{"compound": "C₂₀H₂₄N₂O₁₄Rb₂", "space_group": "P1̄, triclinic", "method": "r2SCAN+rVV10", "size of the N NMR quadrupolar coupling CQ [MHz]": 3.28, "frequency of the uppermost N NQR line [MHz]": 2.46}
{"compound": "LaZr₂Ga₂", "space_group": "I4/mmm, tetragonal", "method": "r2SCAN", "size of the Zr NMR quadrupolar coupling CQ [MHz]": 19.9, "frequency of the uppermost Zr NQR line [MHz]": 5.97, "Ga-site Vzz [×10²¹ V/m²]": 0.03}
{"compound": "Hf₂ZrNiPd₃As₄", "space_group": "Pm, monoclinic", "method": "r2SCAN", "size of the Ni NMR quadrupolar coupling CQ [MHz]": 9.66, "frequency of the uppermost Ni NQR line [MHz]": 4.89}
{"compound": "Ba₂Pt₂In", "space_group": "C2/c, monoclinic", "method": "r2SCAN", "size of the In NMR quadrupolar coupling CQ [MHz]": 77.1, "frequency of the uppermost In NQR line [MHz]": 12.8}
{"compound": "CaCoZn₃", "space_group": "Cmcm, orthorhombic", "method": "r2SCAN", "size of the Co NMR quadrupolar coupling CQ [MHz]": 11.4, "frequency of the uppermost Co NQR line [MHz]": 2.22}
{"compound": "double perovskite Sr₂ZnWO₆", "space_group": "P2₁/c, monoclinic", "method": "r2SCAN", "size of the Zn NMR quadrupolar coupling CQ [MHz]": 0.999, "frequency of the uppermost Zn NQR line [MHz]": 0.298, "W-site Vzz [×10²¹ V/m²]": 1.43, "asymmetry parameter of the electric field gradient at W": 0.65}
{"compound": "ordered Hf₀.₅Zr₀.₅O₂", "space_group": "I4₁md, tetragonal", "method": "r2SCAN", "size of the Zr NMR quadrupolar coupling CQ [MHz]": 31.8, "frequency of the uppermost Zr NQR line [MHz]": 9.01}
{"compound": "Dy₃Mn₃Ga₂Si", "space_group": "P6̄2m, hexagonal", "method": "r2SCAN", "size of the Ga NMR quadrupolar coupling CQ [MHz]": 12.3, "frequency of the uppermost Ga NQR line [MHz]": 6.87, "Si-site Vzz [×10²¹ V/m²]": -0.81, "asymmetry parameter of the electric field gradient at Si": 0.34}
{"compound": "CuZnPu₂O₈", "space_group": "Cmmm, orthorhombic", "method": "r2SCAN+U", "size of the Zn NMR quadrupolar coupling CQ [MHz]": 37.1, "frequency of the uppermost Zn NQR line [MHz]": 11.1}
{"compound": "Sc2In3Al", "space_group": "Cmmm", "method": "r2SCAN", "size of the Al NMR quadrupolar coupling CQ [MHz]": 9.09, "frequency of the uppermost Al NQR line [MHz]": 2.50}
{"compound": "ScMg₂Hf", "space_group": "P4mm, tetragonal", "method": "r2SCAN", "size of the Hf NMR quadrupolar coupling CQ [MHz]": 1024, "frequency of the uppermost Hf NQR line [MHz]": 219}
{"compound": "La2MnRh3Ge4", "space_group": "P-4m2", "method": "r2SCAN", "size of the Mn NMR quadrupolar coupling CQ [MHz]": 7.68, "frequency of the uppermost Mn NQR line [MHz]": 2.09}
{"compound": "KIF₄", "space_group": "I4/mcm, tetragonal", "method": "r2SCAN", "size of the I NMR quadrupolar coupling CQ [MHz]": 3813, "frequency of the uppermost I NQR line [MHz]": 1144, "F-site Vzz [×10²¹ V/m²]": 14.9, "asymmetry parameter of the electric field gradient at F": 0.20}
{"compound": "Ca₄NiCu", "space_group": "C2/c, monoclinic", "method": "r2SCAN", "size of the Cu NMR quadrupolar coupling CQ [MHz]": 9.28, "frequency of the uppermost Cu NQR line [MHz]": 4.65}
{"compound": "C₃₀H₂₄Cl₂CuN₄O₂", "space_group": "P1̄, triclinic", "method": "r2SCAN+rVV10", "size of the O NMR quadrupolar coupling CQ [MHz]": 8.63, "frequency of the uppermost O NQR line [MHz]": 2.58, "Cl-site Vzz [×10²¹ V/m²]": 12.9, "asymmetry parameter of the electric field gradient at Cl": 0.10, "size of the Cl NMR quadrupolar coupling CQ [MHz]": 25.5, "frequency of the uppermost Cl NQR line [MHz]": 12.8}
{"compound": "K₃La₃ZrS₈", "space_group": "R3̄m, rhombohedral", "method": "r2SCAN+rVV10", "size of the La NMR quadrupolar coupling CQ [MHz]": 43.1, "frequency of the uppermost La NQR line [MHz]": 9.19, "Zr-site Vzz [×10²¹ V/m²]": 1.19, "asymmetry parameter of the electric field gradient at Zr": 0.00, "size of the Zr NMR quadrupolar coupling CQ [MHz]": 5.06, "frequency of the uppermost Zr NQR line [MHz]": 1.52}
{"compound": "Y₈Ge₃Te₄S", "space_group": "R3̄m, rhombohedral", "method": "r2SCAN+rVV10", "size of the S NMR quadrupolar coupling CQ [MHz]": 0.573, "frequency of the uppermost S NQR line [MHz]": 0.286}
{"compound": "CoB", "space_group": "I4₁/amd, tetragonal", "method": "r2SCAN", "size of the B NMR quadrupolar coupling CQ [MHz]": 0.092, "frequency of the uppermost B NQR line [MHz]": 0.049}
{"compound": "Hf₃NiCu₂Al₃", "space_group": "P6̄2m, hexagonal", "method": "r2SCAN", "size of the Ni NMR quadrupolar coupling CQ [MHz]": 13.2, "frequency of the uppermost Ni NQR line [MHz]": 6.59, "Cu-site Vzz [×10²¹ V/m²]": -4.12, "asymmetry parameter of the electric field gradient at Cu": 0.00, "size of the Cu NMR quadrupolar coupling CQ [MHz]": 21.9, "frequency of the uppermost Cu NQR line [MHz]": 11.0}
{"compound": "Mg₂Rh₅AlSi₂", "space_group": "P4/mbm, tetragonal", "method": "r2SCAN", "size of the Al NMR quadrupolar coupling CQ [MHz]": 2.96, "frequency of the uppermost Al NQR line [MHz]": 0.887, "Si-site Vzz [×10²¹ V/m²]": -1.34, "asymmetry parameter of the electric field gradient at Si": 0.53}
{"compound": "CsRbSiTeSe2", "space_group": "C2/m", "method": "r2SCAN+rVV10", "size of the Rb NMR quadrupolar coupling CQ [MHz]": 10.2, "frequency of the uppermost Rb NQR line [MHz]": 5.31, "Si-site Vzz [×10²¹ V/m²]": -3.03, "asymmetry parameter of the electric field gradient at Si": 0.73, "Te-site Vzz [×10²¹ V/m²]": 54.1, "asymmetry parameter of the electric field gradient at Te": 0.11}
{"compound": "LaCoSn₂Bi", "space_group": "P4/mmm, tetragonal", "method": "r2SCAN+rVV10", "size of the Bi NMR quadrupolar coupling CQ [MHz]": 438, "frequency of the uppermost Bi NQR line [MHz]": 73.0}
{"compound": "Ba₂Zn₃GaGe₄", "space_group": "P4̄m2, tetragonal", "method": "r2SCAN", "size of the Ga NMR quadrupolar coupling CQ [MHz]": 16.3, "frequency of the uppermost Ga NQR line [MHz]": 8.14}
{"compound": "Tl6MgI2Br6", "space_group": "Fm-3m", "method": "r2SCAN+rVV10", "size of the Br NMR quadrupolar coupling CQ [MHz]": 34.2, "frequency of the uppermost Br NQR line [MHz]": 17.1}